Calculated properties

1. C15H8OCl4 in #1: r2SCAN+rVV10 V_zz(O) -17.1 ×10²¹ V/m², η of the EFG at O 0.17, absolute value of the nuclear quadrupole coupling constant of oxygen 10.6 MHz, highest O NQR frequency 3.16 MHz
2. Ge4InLa2Ni3 in #115: r2SCAN average interband dielectric loss factor ε″ over the 800–2500 nm band 24
3. BaMoN3 in C2/m: r2SCAN energy spacing of the two uppermost valence bands 0.79 eV
4. Ge2LaPd5Y in #123: r2SCAN bulk elastic modulus 119 GPa